Within r2SCAN, RbCuCl2F in C2/c is found to have a ΔEf of -1.7 eV per atom. RuBeSi in Fdd2 was studied in PBE, where its ρ_calc equals 6.75 g/cm³, its signed distance to the hull of all other phases (positive above) equals -135 meV atom⁻¹ and its E_coh equals 5.64 eV per atom. Within r2SCAN, Ti₉Mo₃Si₄B₂ in P6̄2m, #189 is found to have a K0 of 178 GPa. KNaSO₄ in P3m1, #156 was studied in r2SCAN, where its ΔEf equals -2.0 eV per atom. CdVO₃ in Pnma, #62 was studied in r2SCAN, where its calculated direct gap Eg^dir equals 0.94 eV. Within r2SCAN+rVV10, LiBeBN₂ in I4̄m2, #119 is found to have a ρ_calc of 1.94 g/cm³, a signed distance to the hull of all other phases (positive above) of 210 meV atom⁻¹ and an E_coh of 5.26 eV per atom. Within r2SCAN+rVV10, K₂SnBr₆ in Pc, #7 is found to have a magnetization M of 0.0 Bohr magnetons per atom. O3-KCrS₂ was studied in PBE, where its ρ_calc equals 3.12 g/cm³, its signed distance to the hull of all other phases (positive above) equals -31 meV atom⁻¹ and its E_coh equals 3.73 eV per atom. Within r2SCAN linear response, NiTiN₂ in R3̄m, #166 is found to have a Weiss constant θ from linear-response Jij of -101 K. NaAuTe in P6₃/mmc, #194 was studied in PBE, where its magnetization M equals 0.0 Bohr magnetons per atom. Within r2SCAN+rVV10, TlAuS2 in P21/c is found to have a K0 of 30 GPa. Within r2SCAN, CaCuFe2O5 in Cmcm is found to have a magnetization M of 0.0 Bohr magnetons per atom. Within r2SCAN, GdSi₃ in Pm3̄m, #221 is found to have a K0 of 82 GPa. Within r2SCAN+D4, HfMoO₄(SeO₃) in P3, #143 is found to have a volume of 17 Å³ per atom. Experiment gives AlAs (F-43m) a smallest direct gap of 2.95 eV (cubic). Within r2SCAN, zincblende AlAs is found to have a calculated direct gap Eg^dir of 2.63 eV. Within PBE, Na₂CdSn in P6₃/mmc, #194 is found to have a magnetization M of 0.0 Bohr magnetons per atom.